formula  space group  system  method  shortest distance from Ir to the nearest Ir [Å]  shortest distance from Ir to the nearest Ti [Å]  shortest distance from Ir to the nearest Si [Å]  shortest distance from Ti to the nearest Ti [Å]  shortest distance from Ti to the nearest Si [Å]  shortest distance from Si to the nearest Si [Å]
TiSi2 (titanium disilicide)  #70  randomly distributed Ir_Ti substitutional defects, 2.9 per 100 lattice sites, or 9% of the Ti sites  DFT-PBEsol  3.35  3.09  2.47  3.12  2.48  2.45